crystal; case; functional; remark; result
Br/Si(100) at a coverage of 6.8 nm⁻² (substrate initially bare with p(2×2) buckled dimers); recoil ejection of Br from the surface, outermost Br atom with 1 Br-Si bond to the surface, recoil along the outward surface normal, 1.18 nm² cell, 0 K; r2SCAN; this method missed its lab check on differences between elements' cohesive energies; frozen-atom removal energy (to take neutral Br far away with every atom frozen) 3.53 eV
bare α-Al2O3(1-102); recoil ejection of Al from the surface, Al bonded to 5 O atoms of the slab and 0.41 Å lower than the highest atom, initial velocity along the outward normal, 1.22 nm² supercell, T = 0 K; RPBE on r2SCAN geometries; not checked against measurements; frozen-atom removal energy (to take neutral Al far away with every atom frozen) 14.09 eV
β-Si3N4(0001) with 6.0 Cl and 6.0 NH per nm²; recoil ejection of NH from the surface, kick along the outward normal to the group NH as a whole, which has 2 N-Si bonds to the surface and whose N lies 1.88 Å below the highest atom, 1.50 nm² cell at 0 K; PBEsol on r2SCAN geometries; not checked against measurements; frozen-atom removal energy (to take neutral NH far away with every atom frozen) 7.67 eV
bare (100) face of Si₀.₅Ge₀.₅ reconstructed into a p(2×2) pattern of tilted dimers; recoil ejection of Si from the surface, kick 50° from the outward normal at a random open azimuth to the Si atom, which has 3 Si-Ge bonds to the surface and lies 0.88 Å below the highest atom, 1.22 nm² cell at 0 K; r2SCAN+rVV10 on r2SCAN geometries; not checked against measurements; frozen-atom removal energy (to take neutral Si far away with every atom frozen) 6.10 eV
α-cristobalite SiO2(101) with 4.9 single silanols per nm²; recoil ejection of OH from the surface, OH with 1 O-Si bond to the surface given a translational kick straight out along the normal, its O starting 0.18 Å under the highest atom, in a 1.63 nm² cell at 0 K; RPBE on r2SCAN geometries; not checked against measurements; frozen-atom removal energy (to take neutral OH far away with every atom frozen) 5.73 eV
fluorinated monoclinic ZrO2(001), with 7.5 bridging F per nm²; recoil ejection of F from the surface, outermost F atom with 2 F-Zr bonds to the surface, recoil along the outward surface normal, 1.07 nm² cell, 0 K; RPBE on r2SCAN geometries; not checked against measurements; frozen-atom removal energy (to take neutral F far away with every atom frozen) 6.52 eV
bare amorphous HfO2; recoil ejection of O from the surface, outermost O atom with 2 O-Hf bonds to the surface, recoil along the outward surface normal, 1.19 nm² cell, 0 K; RPBE on r2SCAN geometries; "not checked against measurements; a learned potential made the glass"; frozen-atom removal energy (to take neutral O far away with every atom frozen) 9.02 eV
initially clean W(110) with 4.7 Cl atoms added per nm²; recoil ejection of WCl from the surface, kick along the outward normal to the group WCl as a whole with ligands that it shared with its neighbours, which has 10 W-W, 1 W-Cl and 2 Cl-W bonds to the surface and whose W lies 1.83 Å below the highest atom, 0.85 nm² cell at 0 K; r2SCAN+rVV10 on r2SCAN geometries; the same calculation in r2SCAN missed its lab check on differences between elements' cohesive energies; frozen-atom removal energy (to take neutral WCl far away with every atom frozen) 10.94 eV
bare wurtzite ZnO(10-10); recoil ejection of O from the surface, kick along the outward normal to the O atom, which has 3 O-Zn bonds to the surface and is outermost, 1.34 nm² cell at 0 K; PBEsol on r2SCAN geometries; not checked against measurements; frozen-atom removal energy (to take neutral O far away with every atom frozen) 6.48 eV
bare Ge(100), with buckled dimers (p(2×2)); recoil ejection of Ge from the surface, kick 25° from the outward normal at a random open azimuth to the Ge atom, which has 3 Ge-Ge bonds to the surface and is outermost, 1.28 nm² cell at 0 K; PBEsol on r2SCAN geometries; the same calculation in r2SCAN missed its lab check on differences between elements' cohesive energies; frozen-atom removal energy (to take neutral Ge far away with every atom frozen) 5.23 eV
monolayer of MoS2, with one top S in 16 missing; recoil ejection of S from the surface, outermost S atom with 3 S-Mo bonds to the surface, recoil along the outward surface normal, 1.40 nm² cell, 0 K; r2SCAN+rVV10 on r2SCAN geometries; not checked against measurements; frozen-atom removal energy (to take neutral S far away with every atom frozen) 6.30 eV
clean TiN(100) surface after addition of 11.2 F/nm²; recoil ejection of F from the surface, outermost F atom with 1 F-Ti bond to the surface, recoil along the outward surface normal, 0.71 nm² cell, 0 K; r2SCAN; not checked against measurements; frozen-atom removal energy (to take neutral F far away with every atom frozen) 5.57 eV